DFT results

1. AgAuO2 (P2_1/c, monoclinic): DFT-r2SCAN electrons per atom (filled shells, Ag 4d) 9.8, band centre from the valence band top (filled shells, Ag 4d) -2.66 eV, electrons per atom (filled shells, Au 5d) 8.8, band centre from the valence band top (filled shells, Au 5d) -4.44 eV, electrons per atom (filled shells, O 2p) 5.0, band centre from the valence band top (filled shells, O 2p) -4.04 eV
2. CaLa5Ag6 (Cmmm, orthorhombic): DFT-r2SCAN wavelength (dip in reflectance) 610 nm, reflectance (dip in reflectance) 48 %